Q: What does r2SCAN+SOC give for In$_2$AlN$_2$As in Imm2?
A: The near-Fermi-level density of states (DOS, window half-width ≈ 0.2 eV) is 0.032 states/eV per atom.

Task: estimate the HSE12s result for a (101) slab of Sc$_4$ZrNi$_5$ in P4/mmm (6.1 Å thick).
Answer: near-Fermi-level density of states (DOS, window half-width ≈ 0.2 eV) 0.502 states/eV per atom

Task: estimate the r²SCAN result for a (11$\bar{2}$0) slab of ordered Zr$_{0.75}$Ti$_{0.25}$As in P3m1 (3.7 Å thick).
Answer: near-Fermi-level density of states (DOS, window half-width ≈ 0.2 eV) 0.513 states/eV per atom

Task: estimate the PBEsol result for TiPt2Zn2 in C2/m.
Answer: near-Fermi-level density of states (DOS, window half-width ≈ 0.2 eV) 0.557 states/eV per atom

Q: What does r²SCAN give for a slab cut parallel to the (10$\bar{1}$0) plane of Zr$_6$CO$_2$ (~15 Å thick, indexed on the ordered crystal's axes)?
A: The near-Fermi-level density of states (DOS, window half-width ≈ 0.2 eV) is 0.735 states/eV per atom.

Q: What does r2SCAN+rVV10 give for the (10-10) surface of CoAuCuSn3 in P-3m1 (10.6 Å film)?
A: The near-Fermi-level density of states (DOS, window half-width ≈ 0.2 eV) is 0.575 states/eV per atom.

Q: What does PBEsol give for a (100) slab of TiW$_8$ in I4/mmm (9.5 Å thick)?
A: The near-Fermi-level density of states (DOS, window half-width ≈ 0.2 eV) is 0.760 states/eV per atom.

Task: estimate the PBEsol result for a (11$\bar{2}$0) slab of CoAgCu$_5$ in R3m (3.9 Å thick).
Answer: near-Fermi-level density of states (DOS, window half-width ≈ 0.2 eV) 0.467 states/eV per atom, spin polarization near the Fermi level -45.07 % and maximum site-projected spin moment 1.868 μB

Q: What does BEEF-vdW give for a (010) slab of Au$_2$Al in Cmc2$_1$ (17.7 Å thick)?
A: The near-Fermi-level density of states (DOS, window half-width ≈ 0.2 eV) is 0.303 states/eV per atom.

Q: What does PBEsol give for the (10-10) surface of Fe2Rh3Cu in P-3m1 (10.8 Å film)?
A: The near-Fermi-level density of states (DOS, window half-width ≈ 0.2 eV) is 1.108 states/eV per atom and the spin polarization near the Fermi level is 10.25 %.

Q: What does LDA give for a (010) slab of η-AuSn$_4$ in Ccce (17.6 Å thick) (remark: doubtful)?
A: The near-Fermi-level density of states (DOS, window half-width ≈ 0.2 eV) is 0.527 states/eV per atom.

Task: estimate the r²SCAN result for a (100) slab of TaCoNi in I4mm (4.7 Å thick).
Answer: near-Fermi-level density of states (DOS, window half-width ≈ 0.2 eV) 0.794 states/eV per atom, spin polarization near the Fermi level -37.06 % and maximum site-projected spin moment 1.466 μB

Q: What does HSE06 give for a slab cut parallel to the (10$\bar{1}$0) plane of SrPtZn (about 12 Å thick, orientation given in the ordered crystal's axes, with calcium in place of the outermost strontium) (remark: doubtful)?
A: The near-Fermi-level density of states (DOS, window half-width ≈ 0.2 eV) is 0.293 states/eV per atom.

Task: estimate the PBEsol result for a slab cut parallel to the (10$\bar{1}$0) plane of YRhZn (about 12 Å thick, orientation given in the ordered crystal's axes, with iridium in place of the outermost rhodium).
Answer: near-Fermi-level density of states (DOS, window half-width ≈ 0.2 eV) 0.393 states/eV per atom

Task: estimate the HSE06 result for a (100) film of Mg2Ag2In (about 8 Å thick (on the ordered crystal's own axes), with Hg for the outermost Ag) (remark: doubtful).
Answer: near-Fermi-level density of states (DOS, window half-width ≈ 0.2 eV) 0.316 states/eV per atom

Task: estimate the r²SCAN result for a (10$\bar{1}$0) slab of Y$_3$Rh$_2$Au$_3$ in P$\bar{6}$2m (12.3 Å thick).
Answer: near-Fermi-level density of states (DOS, window half-width ≈ 0.2 eV) 0.439 states/eV per atom

Task: estimate the rMS-RPBEl result for the (001) surface of Ti2MoGe6 in C222 (6.7 Å film).
Answer: near-Fermi-level density of states (DOS, window half-width ≈ 0.2 eV) 0.870 states/eV per atom

Task: estimate the HSE06 result for a slab cut parallel to the (001) plane of SrCuSn$_2$ (thickness ≈ 9 Å).
Answer: near-Fermi-level density of states (DOS, window half-width ≈ 0.2 eV) 0.368 states/eV per atom

Q: What does rVV10 give for MoVS$_4$ in Cm?
A: The near-Fermi-level density of states (DOS, window half-width ≈ 0.2 eV) is 0.576 states/eV per atom.

Q: What does r²SCAN give for a (001) slab of Ta$_4$In in I4/m (6.9 Å thick)?
A: The near-Fermi-level density of states (DOS, window half-width ≈ 0.2 eV) is 0.766 states/eV per atom.

Task: estimate the r²SCAN result for the (11-20) surface of Hf4GeC2Bi in P-6m2 (6.7 Å film).
Answer: near-Fermi-level density of states (DOS, window half-width ≈ 0.2 eV) 0.440 states/eV per atom

Task: estimate the HSE06 result for a (100) film of LuZnSn2 (about 8 Å thick, with Sc for the outermost Lu).
Answer: near-Fermi-level density of states (DOS, window half-width ≈ 0.2 eV) 0.458 states/eV per atom

Task: estimate the SOGGA result for a (11$\bar{2}$0) slab of RuNiCu$_2$ in R3m (7.7 Å thick).
Answer: near-Fermi-level density of states (DOS, window half-width ≈ 0.2 eV) 1.171 states/eV per atom

Task: estimate the r²SCAN result for the (110) surface of La4YCu5 in P4/mmm (5.0 Å film).
Answer: near-Fermi-level density of states (DOS, window half-width ≈ 0.2 eV) 1.213 states/eV per atom